DFT results

Ni4Al in No. 123 | r2SCAN | average volume per atom 11 Å³/atom